| Crystal | System | Method | Remark | Result |
|---|---|---|---|---|
| Ru(0001) slab with an ordered (2×2) overlayer of O adatoms in threefold hcp positions (¼ monolayer) | F atom (bonded to Mo, and to Ru of the surface; one of 3 alike) of intact adsorbed MoF6, adsorbed at a surface density of 0.99 × 10¹⁴ per cm² | r2SCAN ΔSCF on r2SCAN+rVV10 geometries | not checked against measurements; partly dissociated, with a bond stretched by over 18% | F 1s BE shift (after adding the work function of the surface without adsorbates, reference: F attached to Mo in MoF6 vapor) -4.52 eV; initial-state F 1s chemical shift referenced to Mo-bonded F in the free MoF6 molecule, after adding the surface's pre-adsorption work function -1.75 eV; final-state relaxation contribution to the F 1s chemical shift from fluorine bonded to molybdenum in the free MoF6 molecule, vacuum-referenced by adding the adsorbate-free surface's work function -2.77 eV |
| single Al atom on freestanding pristine monolayer GaS | adsorbed state, 64-atom supercell of the sheet | r2SCAN+rVV10 | - | HOMO energy referenced to vacuum at the atom-bearing face -4.11 eV; LUMO level, with the atom-side vacuum level as zero -3.67 eV |
| reaction InFI(g) → InI(g) + F(g) | - | ωB97M-V//ωB97X-D3(BJ) | not checked against measurements | bond dissociation energy at 0 K 2.90 eV |
| clean Mo(110) | inhibitor layer of ethanol (bound by EtOH → C2H5O* + ½ H2), 1.54 nm² of surface per supercell | RPBE//r2SCAN+rVV10 | r2SCAN+rVV10 missed its lab check on layers' densities and losses | reaction energy per additional molecule on increasing the coverage from 0 to 0.7 nm⁻² -0.97 eV; reaction energy per additional molecule on increasing the coverage from 0.7 to 1.3 nm⁻² -0.80 eV; reaction energy per additional molecule on increasing the coverage from 1.3 to 2.6 nm⁻² -0.88 eV; reaction energy per additional molecule on increasing the coverage from 2.6 to 3.3 nm⁻² -0.76 eV; reaction energy per additional molecule on increasing the coverage from 3.3 to 4.6 nm⁻² -0.51 eV; reaction energy per additional molecule on increasing the coverage from 4.6 to 5.2 nm⁻² 0.17 eV |
| a 2-atom Ta cluster on bare GaAs(110) | lowest form found, including any reaction with the surface | r2SCAN+rVV10 | this method missed its lab check; may include a change of the surface itself; it reacts with the surface, and a lower structure may well be missing | binding energy per atom relative to isolated adatoms (positive = bound) 0.92 eV; energy per metal atom referenced to the bulk phase of the metal 2.07 eV; cohesive energy per atom of the adsorbed cluster, including its bonding to the surface, vs. free atoms (positive = bound) 6.24 eV |
| isolated neutral S–Sn atom pair | zero of energy at infinitely separated atoms, lowest electronic state obtained | scalar-relativistic ωB97M-V | not checked against measurements | V(r = 2 Å) -4.368 eV |
| cleavage of CHCHCCH* into C2H2* and CHC* on IrSi(011) terminated by Si (axis convention b < a < c) | - | rev-vdW-DF2 | this method missed its lab check | forward activation barrier from the adsorbed reactant 2.29 eV |
| Al(CH3)2Cl2 on the Al/Co-terminated (110) surface of CoAl | - | RPBE//rev-vdW-DF2 | the same calculation in rev-vdW-DF2 missed its lab check; a bond is so stretched that an adsorbate may be little more than its pieces; a pose with a barely broken bond is lower; some starts fell apart, so it may be short-lived | ΔE_form (ref. Al(s), CH4(g), HCl(g), H2(g)) -1.31 eV |